First-principles data

| formula | case | theory | remark | result |
|---|---|---|---|---|
| non-crystalline InGaZnO4 formed by cooling at 270 kelvin per picosecond | O atom (bonded to 2 In and 2 Zn; to 2 In and 1 Zn without the defect; 3.38 Å from the defect) at an O vacancy (charge +2; the missing O was bonded to 1 In, 1 Ga and 2 Zn; nearest metals Ga at 2.2 Å, In at 2.4 Å, Zn at 2.7 Å, Zn at 2.9 Å and Ga at 3.3 Å) | DFT-r2SCAN | such values missed their lab check; a learned potential made the glass | ¹⁷O C_Q 3.22 MHz; EFG tensor asymmetry 0.26 |
| Y,Sc-codoped m-Hf0.5Zr0.5O2 (P21/c), 6.25% Y and 6.25% Sc per cation site, compensating V_O on 3.12% of O sites | stress-free, one quasi-random Hf14Zr14Y2Sc2O62 cell | DFT-r2SCAN | not checked against measurements | average high-frequency dielectric constant ε∞ 4.56 |
| amorphous Ga2O3 | Ga atom (bonded to 5 O; 3.75 Å from the defect) at interstitial H (charge -1; as a hydroxyl; nearest metals Ga at 2.4 Å, Ga at 2.7 Å, Ga at 3.6 Å, Ga at 3.7 Å and Ga at 3.7 Å) | HSE06 on r2SCAN geometries | such values missed their lab check; a learned potential made the glass; metals trap two of the electrons, and in HSE06 such forms are almost never as stable as charge +1 | C_Q (e²qQ/h) of ⁷¹Ga -29.1 MHz |
| amorphous ternary oxide containing indium and zinc in a mole ratio of 1 to 3 | Zn atom (bonded to 4 O; 2.66 Å from the defect) at an O vacancy (charge 0; the missing O was bonded to 2 In and 1 Zn; nearest metals Zn at 1.6 Å, In at 1.9 Å, In at 2.3 Å, Zn at 2.7 Å and Zn at 3.1 Å) | LAK on r2SCAN geometries | such values missed their lab check; a learned potential made the glass; it may ionize in a larger cell | ⁶⁷Zn NMR quadrupolar coupling parameter C_Q 19.2 MHz |
| N(CH3)2 transfer from adsorbed Al(N(CH3)2) to the Al-terminated RuAl(100) surface leaving an adsorbed Al atom | - | harmonic transition-state theory on optB88-vdW//rev-vdW-DF2 | the same calculation in rev-vdW-DF2 missed its lab check on barriers | log10(kf/s⁻¹) at 200 °C 5.0; log10(kf/s⁻¹) at 300 °C 6.5; log10(kf/s⁻¹) at 400 °C 7.5; common logarithm of the rate constant of the back reaction in s⁻¹ per site, at 300 °C and unit coverages 10.0 |
| elementary step AlHF2* + * → AlF2* + H* on Mo(110) | - | harmonic transition-state theory on RPBE//rev-vdW-DF2 | a bond is so stretched that an adsorbate may be little more than its pieces | log10(kf/s⁻¹) at 200 °C 13.0; log10(kf/s⁻¹) at 300 °C 13.1; log10(kf/s⁻¹) at 400 °C 13.1 |
| amorphous In-Ga-Zn oxide (In:Ga:Zn = 1:2:1) | O atom (bonded to 1 In, 1 Ga and 1 Zn; 2.58 Å from the defect) at an O vacancy (charge 0; the missing O was bonded to 1 In and 2 Ga; nearest metals In at 1.6 Å, Ga at 1.7 Å, Ga at 2.9 Å, In at 3.1 Å and Zn at 3.4 Å) | DFT-r2SCAN | such values missed their lab check; a learned potential made the glass; includes a lasting rearrangement of the glass | ¹⁷O C_Q 5.74 MHz; EFG tensor asymmetry 0.08 |
| aqueous [Ni(C2H6NO)(H2O)4]⁺ | octahedral, triplet, ligand bound by 1 alcohol O and 1 amine N; ligand, in any protonation state: ethanolamine | B3LYP-D4/C-PCM with 12 explicit outer waters | a structure keeps a stray imaginary mode | mean bond length from Ni to the ligand's alcohol O 2.062 Å; average Ni–N(amine) bond length 2.082 Å; mean nickel–oxygen distance for inner-sphere water ligands 2.139 Å; number of H-bonds donated by the solute to the outer waters 9; no. of H-bonds accepted from outer H₂O 5 |